DFT results

Q: What does r2SCAN shifted to the HSE06 gap give for Al1 Ca1 F5 (P2₁2₁2₁, no. 19)?
A: The direct absorption onset at α = 1 μm⁻¹ is 10.06 eV, the calculated blueshift of the absorption onset from the bandgap is 0.21 eV, the direct absorption onset at α = 10 μm⁻¹ is 10.90 eV, the α_dir(589 nm) is 0.00 per μm and the limiting efficiency of a 0.5-micrometre-thick solar cell based on the direct absorption spectrum is 0.0 %.

Task: estimate the r2SCAN+U shifted to the HSE06 gap result for O12 Rb3 U4 (R3̄m, no. 166).
Answer: direct absorption onset at α = 1 μm⁻¹ 4.47 eV, calculated blueshift of the absorption onset from the bandgap 1.50 eV, direct absorption onset at α = 10 μm⁻¹ 4.56 eV, α_dir(589 nm) 0.00 per μm and limiting efficiency of a 0.5-micrometre-thick solar cell based on the direct absorption spectrum 0.2 %

Task: estimate the r2SCAN+rVV10 shifted to the HSE06 gap result for C₁₁H₁₂O₂ (P1̄, no. 2).
Answer: direct absorption onset at α = 1 μm⁻¹ 4.20 eV, calculated blueshift of the absorption onset from the bandgap 0.09 eV, direct absorption onset at α = 10 μm⁻¹ 4.51 eV, α_dir(589 nm) 0.00 per μm and limiting efficiency of a 0.5-micrometre-thick solar cell based on the direct absorption spectrum 0.0 %

Q: What does r2SCAN+U shifted to the HSE06 gap give for orthorhombic LaFeO3 (Pnma)?
A: The direct absorption onset at α = 1 μm⁻¹ is 3.75 eV, the calculated blueshift of the absorption onset from the bandgap is 0.10 eV, the direct absorption onset at α = 10 μm⁻¹ is 3.95 eV, the α_dir(589 nm) is 0.00 per μm and the limiting efficiency of a 0.5-micrometre-thick solar cell based on the direct absorption spectrum is 0.4 %.

Q: What does r2SCAN shifted to the HSE06 gap give for O5 Si1 Tm2 (P2₁/c, no. 14) (remark: 4f levels left out)?
A: The direct absorption onset at α = 1 μm⁻¹ is 6.91 eV, the calculated blueshift of the absorption onset from the bandgap is 0.39 eV, the direct absorption onset at α = 10 μm⁻¹ is 7.69 eV, the α_dir(589 nm) is 0.00 per μm and the limiting efficiency of a 0.5-micrometre-thick solar cell based on the direct absorption spectrum is 0.0 %.

Task: estimate the r2SCAN+U shifted to the HSE06 gap result for Ag1 Cl8 Cr1 Li4 (Cmmm, no. 65).
Answer: direct absorption onset at α = 1 μm⁻¹ 3.03 eV, calculated blueshift of the absorption onset from the bandgap 0.08 eV, direct absorption onset at α = 10 μm⁻¹ 3.21 eV, α_dir(589 nm) 0.00 per μm and limiting efficiency of a 0.5-micrometre-thick solar cell based on the direct absorption spectrum 3.2 %

Q: What does r2SCAN+U shifted to the HSE06 gap give for Ca2 Co1 F7 (Pnma, no. 62)?
A: The direct absorption onset at α = 1 μm⁻¹ is 4.40 eV, the calculated blueshift of the absorption onset from the bandgap is 0.02 eV, the direct absorption onset at α = 10 μm⁻¹ is 5.20 eV, the α_dir(589 nm) is 0.00 per μm and the limiting efficiency of a 0.5-micrometre-thick solar cell based on the direct absorption spectrum is 0.0 %.

Task: estimate the r2SCAN+rVV10 shifted to the HSE06 gap result for RbCaErBr6 (P-31c) (remark: 4f levels left out).
Answer: direct absorption onset at α = 1 μm⁻¹ 6.02 eV, calculated blueshift of the absorption onset from the bandgap 0.03 eV, direct absorption onset at α = 10 μm⁻¹ 6.12 eV, α_dir(589 nm) 0.00 per μm and limiting efficiency of a 0.5-micrometre-thick solar cell based on the direct absorption spectrum 0.0 %

Task: estimate the r2SCAN+U+rVV10 shifted to the HSE06 gap result for RbZnMnCl5 (C2/c).
Answer: direct absorption onset at α = 1 μm⁻¹ 5.39 eV, calculated blueshift of the absorption onset from the bandgap 0.39 eV, direct absorption onset at α = 10 μm⁻¹ 5.64 eV, α_dir(589 nm) 0.00 per μm and limiting efficiency of a 0.5-micrometre-thick solar cell based on the direct absorption spectrum 0.0 %

Task: estimate the r2SCAN shifted to the HSE06 gap result for Sr2YNbO6 (C2/m).
Answer: direct absorption onset at α = 1 μm⁻¹ 5.07 eV, calculated blueshift of the absorption onset from the bandgap 0.26 eV, direct absorption onset at α = 10 μm⁻¹ 5.24 eV, α_dir(589 nm) 0.00 per μm and limiting efficiency of a 0.5-micrometre-thick solar cell based on the direct absorption spectrum 0.0 %

Q: What does r2SCAN shifted to the HSE06 gap give for Am1 O9 P3 (C222₁, no. 20)?
A: The direct absorption onset at α = 1 μm⁻¹ is 3.68 eV, the calculated blueshift of the absorption onset from the bandgap is 0.06 eV, the direct absorption onset at α = 10 μm⁻¹ is 8.08 eV, the α_dir(589 nm) is 0.00 per μm and the limiting efficiency of a 0.5-micrometre-thick solar cell based on the direct absorption spectrum is 0.3 %.

Task: estimate the r2SCAN+rVV10 shifted to the HSE06 gap result for C16H10Fe4O12S4 (P-1).
Answer: direct absorption onset at α = 1 μm⁻¹ 3.30 eV, calculated blueshift of the absorption onset from the bandgap 0.01 eV, direct absorption onset at α = 10 μm⁻¹ 3.30 eV, α_dir(589 nm) 0.00 per μm and limiting efficiency of a 0.5-micrometre-thick solar cell based on the direct absorption spectrum 1.3 %

Q: What does r2SCAN+rVV10 shifted to the HSE06 gap give for C₁₀H₁₈AuClCuN₄O₄ (C222₁, no. 20)?
A: The direct absorption onset at α = 1 μm⁻¹ is 3.96 eV, the calculated blueshift of the absorption onset from the bandgap is 0.00 eV, the direct absorption onset at α = 10 μm⁻¹ is 5.54 eV, the α_dir(589 nm) is 0.00 per μm and the limiting efficiency of a 0.5-micrometre-thick solar cell based on the direct absorption spectrum is 0.0 %.

Task: estimate the r2SCAN+rVV10 shifted to the HSE06 gap result for TlAtCl4 (Fddd).
Answer: direct absorption onset at α = 1 μm⁻¹ 2.99 eV, calculated blueshift of the absorption onset from the bandgap 0.38 eV, direct absorption onset at α = 10 μm⁻¹ 4.07 eV, α_dir(589 nm) 0.00 per μm and limiting efficiency of a 0.5-micrometre-thick solar cell based on the direct absorption spectrum 3.8 %

Q: What does r2SCAN+rVV10 shifted to the HSE06 gap give for As1 Br3 Tl1 (C2/m, no. 12)?
A: The direct absorption onset at α = 1 μm⁻¹ is 2.80 eV, the calculated blueshift of the absorption onset from the bandgap is 0.13 eV, the direct absorption onset at α = 10 μm⁻¹ is 3.34 eV, the α_dir(589 nm) is 0.00 per μm and the limiting efficiency of a 0.5-micrometre-thick solar cell based on the direct absorption spectrum is 6.6 %.

Q: What does r2SCAN shifted to the HSE06 gap+SOC give for Be1 Bi1 Cl6 Cs1 (P3, no. 143)?
A: The direct absorption onset at α = 1 μm⁻¹ is 4.30 eV, the calculated blueshift of the absorption onset from the bandgap is 0.18 eV, the direct absorption onset at α = 10 μm⁻¹ is 4.35 eV, the α_dir(589 nm) is 0.00 per μm and the limiting efficiency of a 0.5-micrometre-thick solar cell based on the direct absorption spectrum is 0.0 %.